Compound & Space group & Case & Functional & Result & measured \\
\hline
tetragonal germanium diselenide & I$\bar{4}$2d & (110)-plane biaxial strain: -1.5% & DFT (PBEsol) & lowest optical phonon at the zone centre (negative if imaginary) 46.37 cm⁻¹; mean electronic relative permittivity 8.278; long-wavelength refractive index (mean over directions) 2.877 & unstrained GeSe2 (phase not stated): refractive index = 3.32 (at 589 nm, greatest principal value) \\
tetragonal Al2 N4 Sn1 Zn1 & I$\bar{4}$2m & - & hybrid DFT (HSE06) & lowest optical phonon at the zone centre (negative if imaginary) 174.1 cm⁻¹ & - \\
2H-WSe2 & P63/mmc & - & rVV10 & lowest optical phonon at the zone centre (negative if imaginary) 20.92 cm⁻¹ & - \\
rhombohedral Cu3 Pt1 Ta2 & R$\bar{3}$m & - & EAM (force field) & lowest optical phonon at the zone centre (negative if imaginary) 24.01 cm⁻¹ & - \\
BaCaPbBi & Pmmm & - & hybrid DFT (HSE06) & lowest optical phonon at the zone centre (negative if imaginary) 39.47 cm⁻¹ & - \\
GaAl4PAs4 & Imm2 & at 6 GPa & DFT (r2SCAN) & lowest optical phonon at the zone centre (negative if imaginary) 76.64 cm⁻¹ & - \\
tetragonal Ag2 Be1 S4 Sn1 & I$\bar{4}$2m & - & PET-OMAD-S (machine-learned potential) & lowest optical phonon at the zone centre (negative if imaginary) 57.96 cm⁻¹ & - \\
rhombohedral Pb1 Se2 Sn1 & R3m & - & hybrid DFT (HSE06) & lowest optical phonon at the zone centre (negative if imaginary) 41.16 cm⁻¹ & - \\